Computed values

Q: What does DFT-PBEsol give for $\mathrm{Si_{Al}}$ in Ru$_3$Al$_2$B$_2$ (ruthenium aluminum boride) in Cmmm, no. 65 (on 1 of 10 sublattice sites)?
A: The density of states within about 0.4 eV of the Fermi level is 0.420 states/eV per atom.

Q: What does PET-OMat-S+D3(BJ) (machine-learned potential) give for K$_8$NaLi$_3$P$_4$ (potassium sodium lithium phosphide) in Imm2, no. 44?
A: The bulk modulus is 20 GPa.

Task: estimate the MS-PBEl result for $\mathrm{H_{i}}^{×}$ in Ga$_8$Te$_4$SeS$_3$ in Pm, no. 6 (32 atoms per supercell, pure elements as reference) (remark: doubtful: it includes the strain energy of another functional's geometry).
Answer: defect formation energy 1.47 eV

Task: estimate the DFT-PBEsol result for a neutral Te-on-S antisite (next to 2 Mo and 1 Re) in MoReS2Te2 in Imm2 (24-atom cell).
Answer: density of states within about 0.4 eV of the Fermi level 0.426 states/eV per atom

Q: What does DFT (r2SCAN) give for $\mathrm{V_{Nb}}^{×}$ (site 1 of 2) in Hf$_2$Nb$_2$WC$_5$ (hafnium niobium tungsten carbide) in R3m, no. 160 (40-atom simulation cell)?
A: The density of states within about 0.4 eV of the Fermi level is 0.200 states/eV per atom.

Task: estimate the MS0 result for Sc$_{3}$Ti$_{3}$FeBiSb in P$\bar{6}$, No. 174 (remark: doubtful).
Answer: volume 20.4 Å³/atom

Task: estimate the hybrid DFT (HSE06) result for a neutral Cu vacancy in Sc5Cu2 in C2/c (28-atom cell, Sc-rich) (remark: doubtful: it includes the strain energy of another functional's geometry).
Answer: defect formation energy 0.85 eV

Q: What does DFT (r2SCAN) give for Sc$_2$CrC$_2$ (scandium chromium carbide) in C2/m, no. 12?
A: The density of states within about 0.2 eV of the Fermi level is 0.612 states/eV per atom.

Q: What does DFT (r2SCAN) give for the (10-10) surface of CoPt3 in R-3m (7.8 Å film)?
A: The computed band gap is 0.00 eV.

Task: estimate the DFT (r2SCAN) result for intermetallic La$_2$Rh$_2$Au in P2/m, no. 10.
Answer: volume 23.2 Å³/atom

Task: estimate the DFT (r2SCAN) result for an intermetallic Pt$_2$Au(110) slab in I4/mmm, no. 139 (film 9.9 angstroms in thickness).
Answer: density of states within about 0.2 eV of the Fermi level 1.227 states/eV per atom

Task: estimate the OFR2 result for intermetallic YScPd$_4$Sn$_2$ in R$\bar{3}$m, no. 166.
Answer: density of states within about 0.2 eV of the Fermi level 0.491 states/eV per atom

Task: estimate the DFT-PBEsol result for a (100) thin film of intermetallic SrAu$_4$ZnIn (thickness ~7 Å, Pt replacing the outermost Au atoms).
Answer: work function 3.86 eV

Q: What does hybrid DFT (HSE06) give for a neutral Sr interstitial in SrMgAg5 in I-4m2 (28-atom cell)?
A: The density of states within about 0.4 eV of the Fermi level is 0.285 states/eV per atom.

Task: estimate the HSE03 result for a (110) thin film of intermetallic Ba$_2$ZnIn (thickness ~14 Å, Y replacing the outermost Ba atoms).
Answer: computed band gap 0.00 eV

Q: What does GFN1-xTB (tight binding) give for ordered CuI$_{0.75}$Cl$_{0.25}$ in P$\bar{4}$3m, no. 215?
A: The highest zone-centre vibration of the computed cell is 212.1 cm⁻¹ and the energy of mixing from CuI and CuCl in the F-43m structure is 17.68 meV/atom.

Task: estimate the r²SCAN+SOC result for $\mathrm{V_{Pd}}^{×}$ (next to 3 Au and 9 Pd) in intermetallic ZrPd$_6$Au$_2$ in C2/m, no. 12 (36-atom simulation cell).
Answer: density of states within about 0.4 eV of the Fermi level 0.516 states/eV per atom

Q: What does DFT-PBEsol give for the (11$\bar{2}$0) surface plane of TaMoN (tantalum molybdenum nitride) in R3m, no. 160 (film 7.4 angstroms in thickness)?
A: The surface energy is 2.96 J/m2.

Q: What does r²SCAN+rVV10 give for intermetallic Ru$_3$CuAl$_6$ in Amm2, no. 38?
A: The density of states within about 0.4 eV of the Fermi level is 0.322 states/eV per atom.

Task: estimate the DFT-PBEsol result for intermetallic TaAg$_6$Pt$_2$ in Immm, no. 71.
Answer: mean distance from Ag to its 12 nearest neighbours 2.854 Å

Q: What does hybrid DFT (HSE06) give for $\mathrm{Ge_{Al}}$ in intermetallic MoCuAl$_4$ in I4/mmm, no. 139 (on 1 of 16 sublattice sites)?
A: The substitution energy is 0.46 eV.

Q: What does hybrid DFT (HSE06) give for the (110) surface plane of Y$_5$Bi$_4$Se (yttrium bismuth selenide) in I4/m, no. 87 (film 13.7 angstroms in thickness) (remark: doubtful: it includes the strain energy of another functional's geometry)?
A: The surface energy is 0.81 J/m2.

Q: What does DFT (r2SCAN) give for $\mathrm{As_{Al}}^{×}$ (site 2 of 2) in Ga$_3$Al$_4$As$_7$ (gallium aluminum arsenide) in R3, no. 146 (28-atom simulation cell)?
A: The mean outward shift of the defect site's first shell of neighbours is 0.146 Å and the largest shift of a host atom is 0.185 Å.

Q: What does DFT (r2SCAN) give for a neutral Mn-on-In antisite in MnCu4In in P63mc (36-atom cell, from the pure elements)?
A: The defect formation energy is 0.50 eV.

Task: estimate the HSE06+D3(BJ) result for TiSn2TaS8 in P2/m.
Answer: density of states within about 0.4 eV of the Fermi level 0.157 states/eV per atom

Q: What does hybrid DFT (HSE06) give for $\mathrm{P_{Se}}$ in ZnBe$_3$S$_3$Se in R3m, no. 160 (on 1 of 4 sublattice sites) (remark: doubtful)?
A: The net spin moment of the cell is 0.000 μB and the largest spin moment on one atom is 0.000 μB.

Task: estimate the hybrid DFT (HSE06) result for $\mathrm{Mn_{Cr}}$ in intermetallic CrCuAl$_2$ in P4/mmm, no. 123 (on 1 of 8 sublattice sites) (remark: doubtful).
Answer: net spin moment of the cell 26.47 μB

Q: What does DFT (r2SCAN) give for Cd$_2$SnPbP$_4$ (cadmium tin lead phosphide) in I$\bar{4}$, no. 82?
A: The volume is 26.3 Å³/atom.

Task: estimate the MACE-MPA-0 (machine-learned potential) result for $\mathrm{V_{Te}}^{×}$ in Y$_3$GeTe$_2$ in Immm, no. 71 (30 atoms per supercell, pure elements as reference).
Answer: defect formation energy 3.79 eV

Q: What does DFT (LDA) give for the (111) surface plane of ceria (ceric oxide) in Fm$\bar{3}$m, no. 225 (film 15.6 angstroms in thickness) (remark: doubtful: it includes the strain energy of another functional's geometry)?
A: The surface energy is 1.00 J/m2.
Experiment gives CeO2 (Fm-3m) a mean surface energy of 1.16 J/m² (surface enthalpy, anhydrous surface, averaged over facets, calorimetry on nanoparticles).

Q: What does DFT (r2SCAN) give for $\mathrm{Ag_{Mg}}$ in intermetallic SrMg$_2$Cu$_2$Sn$_2$ in R$\bar{3}$m, no. 166 (on 1 of 8 sublattice sites)?
A: The density of states within about 0.4 eV of the Fermi level is 0.214 states/eV per atom.

Task: estimate the DFT (r2SCAN) result for an intermetallic MnCo$_2$(001) slab in Cmcm, no. 63 (film 5.8 angstroms in thickness) (remark: doubtful).
Answer: work function 5.13 eV